Simulation summary

Within HSE12+SOC, Ti4FeRh (P4/mmm) is found to have a computed energy gap of 0.00 eV. A (112̄0)-oriented film of Ca₂SF₂ (approximately 10 Å thick, indexed in the ordered unit cell, with Pb on the outermost Ca sites) was studied in HSEsol, where its computed energy gap equals 3.07 eV. Within HSE, a (110)-oriented film of LaY₄Au₅ intermetallic (thickness ≈ 10 Å, Ni substituted for the outermost Au) is found to have a computed energy gap of 0.00 eV. Within MS1, a (001) slab of nickel boride (Ni₂B) (Pnma) (12.5 Å thick) is found to have a computed energy gap of 0.00 eV. Measurements on bulk Ni2B (I4/mcm) find a band gap of 0 eV (metallic, no gap).